First-principles data

| formula | space group | system | method | remark | result |
|---|---|---|---|---|---|
| (010)-oriented LaYPd2In4 surface | Amm2 | 4.6 Å thick film | r2SCAN | doubtful | D(E) averaged from about 0.2 eV below to about 0.2 eV above EF 0.476 states/eV per atom |
| NbSn2S6 | - | two-dimensional crystal | HSE06 | - | D(E) averaged from about 0.4 eV below to about 0.4 eV above EF 0.198 states/eV per atom |